DFT results

[PBEsol on HSE06 bands] zinc-blende aluminum monophosphide in F4̄3m, no. 216, electrons as charge carriers (remark: The power factor isn't converged with the carriers' mesh of wavevectors): m*_DOS (all valleys, 300 K) = 0.74 m0, 300 K effective density of states of the band = 1.6 ×10¹⁹ per cm³, modeled Seebeck coefficient at a carrier concentration of 1 × 10¹⁸ cm⁻³ and 300 K = -400 μV/K, calculated maximum power factor S²σ at room temperature = 38 μW/(cm K²), ε_∞ = 7.30, static dielectric constant ε_0 = 9.5
[r2SCAN meta-GGA] ZnMoN₂ in P6₃/mmc, no. 194: one-dimensional rms displacement of Zn atoms at 0 K = 0.043 angstrom, one-dimensional rms displacement of Mo atoms at 0 K = 0.027 angstrom, one-dimensional rms displacement of N atoms at 0 K = 0.050 angstrom
[r2SCAN meta-GGA] SrAu₄Cd₂ in I4/mmm, no. 139: phonon energy ħω below which 50% of the resistivity ρ(77 K) arises = 6.6 meV
[r2SCAN+U] Cu2AlCrO4 in P-3m1, at 300 K: frequency ω at which the normalized cumulative κ_L of 100 nm grains reaches 50% = 183 1/cm, frequency ω at which the normalized cumulative κ_L of 100 nm grains reaches 90% = 366 1/cm
[r2SCAN+U] PdF2-type cobaltous fluoride: one-dimensional rms displacement of Co atoms at 298 K = 0.081 angstrom, one-dimensional rms displacement of F atoms at 298 K = 0.096 angstrom
[r2SCAN meta-GGA] BaW₂TeO₉ in P2₁, no. 4: C44 = 40.7 GPa, C55 = 30.8 GPa, C66 = 32.7 GPa, C15 = 0.7 GPa, C25 = 0.5 GPa, C35 = -0.6 GPa
[r2SCAN meta-GGA] CuCrGeS₄ in Imma, no. 74, temperature: 300 K: median free path of the heat carriers = 140 nm, median group speed of heat-conducting phonon modes = 3.2 km s⁻¹, median τ_ph (heat carriers) = 33 ps
[PBEsol+U] CaRuO3 in P6322: C44 = 33.8 GPa, C55 = 42.2 GPa, C66 = 53.1 GPa
[r2SCAN+SOC] K₂Se₂O₇ in C2/c, no. 15, electrons as charge carriers: maximum power factor divided by relaxation time at room temperature = 3.5 ×10¹⁰ W/(m K² s), maximum power factor divided by relaxation time at 600 K = 9.2 ×10¹⁰ W/(m K² s), maximum power factor divided by relaxation time at 900 K = 15 ×10¹⁰ W/(m K² s)
[r2SCAN meta-GGA] gamma-phosphorus(V) nitride, temperature: 300 K: frequency ω at which the normalized cumulative κ_L of 100 nm grains reaches 50% = 259 1/cm, frequency ω at which the normalized cumulative κ_L of 100 nm grains reaches 90% = 477 1/cm
[r2SCAN meta-GGA] BiO2 in Pmc21: C11 = 179 GPa, C12 = 23.8 GPa, C13 = 26.5 GPa, C22 = 42.3 GPa, C23 = 18.2 GPa, C33 = 43.2 GPa
[HSE06 hybrid DFT] Na₃In(PO₄)₂ in C2/m, no. 12: ε_∞ = 2.58, index of refraction (n) = 1.61, birefringence = 0.047, optical reflectivity at photon energies below E_g = 0.054, electronic polarizability = 13.6 Å³ per formula unit
[r2SCAN+rVV10] Ba₃B₂S₆ in C2/c, no. 15, temperature: 600 K: frequency ω at which the normalized cumulative κ_L reaches 50% = 39 1/cm, frequency ω at which the normalized cumulative κ_L reaches 90% = 91 1/cm
[r2SCAN+rVV10] hafnium(IV) sulfide in R3̄m, no. 166: specific heat capacity at room temperature = 0.280 J/(g K)
[r2SCAN meta-GGA] wurtzite GaAs in P63mc: dE_g/dT at room temperature = -0.34 meV/K, band gap ZPR = -60 meV, E_g(300 K) − E_g(static lattice) = -126 meV, band gap shift ΔE_g at room temperature relative to 0 K = -66 meV, mean ε_∞ = 11.10 [measured: GaAs (F-43m): electronic permittivity = 10.9 (300 K)]
[r2SCAN+SOC] Tl3VS4 in I-43m, holes: thermopower S with 1e+18 carriers/cm³ at 900 K = 847 μV/K, thermopower S with 1e+19 carriers/cm³ at 900 K = 649 μV/K, thermopower S with 1e+20 carriers/cm³ at 900 K = 451 μV/K, thermopower S with 1e+21 carriers/cm³ at 900 K = 254 μV/K
[r2SCAN+U] CaCrP₂O₇ in P1̄, no. 2: maximum phonon wavenumber = 1232 1/cm, frequency of the uppermost LO branch as q → 0 = 1232 1/cm, phonon band centre = 486 1/cm, Debye temperature from the first moment of the phonon density of states = 932 K, maximum phonon gap width Δω_max = 186 1/cm, ZPE = 90.4 meV per atom
[r2SCAN+U] Sr₂BiNiO₆ in I4/m, no. 87: Sr-projected mean phonon frequency = 130 1/cm, Bi-projected mean phonon frequency = 160 1/cm, Ni-projected mean phonon frequency = 268 1/cm, O-projected mean phonon frequency = 360 1/cm
[r2SCAN meta-GGA] rubidium tetraperoxotantalate in I4̄2m, no. 121: average self-force constant of Rb = 41 N/m, average self-force constant of Ta = 722 N/m, average self-force constant of O = 220 N/m
[PBEsol+SOC] BaAuAl₂ in Cmcm, no. 63: phonon energy ħω below which 50% of the resistivity ρ(77 K) arises = 10 meV
[r2SCAN and r2SCAN+rVV10] Sn₂TeS₃ in C2/m, no. 12: ε_∞ = 8.74, lattice contribution to the static dielectric constant = 7.21, index of refraction (n) = 2.96, birefringence = 0.390, optical reflectivity at photon energies below E_g = 0.244, electronic polarizability = 26.5 Å³ per formula unit
[r2SCAN+SOC] ScSbS3 in P21/m (remark: The undoped crystal's own electrons and holes change the coefficient by 10 μV/K or more up to 10¹⁸ per cm³ at 900 K, and the second set's often at heavier doping and lower temperature too. Those values hang on the gap, and on giving electrons and holes the same relaxation time. r2SCAN usually makes a gap too narrow. HSE06 gives these bands a gap of 1.31 eV): number density of carriers of each sign without doping at 600 K = 1.2e+16 cm^-3, number density of carriers of each sign without doping at 900 K = 4e+17 cm^-3
[r2SCAN meta-GGA] Bi₆O₈S in R3̄, no. 148: average self-force constant of Bi = 205 N/m, average self-force constant of O = 152 N/m, average self-force constant of S = 58 N/m
[r2SCAN+SOC] Ba4Mg(CN2)4F2 in P21/c, electrons: thermopower S with 1e+18 carriers/cm³ at 900 K = -750 μV/K, thermopower S with 1e+19 carriers/cm³ at 900 K = -552 μV/K, thermopower S with 1e+20 carriers/cm³ at 900 K = -354 μV/K, thermopower S with 1e+21 carriers/cm³ at 900 K = -162 μV/K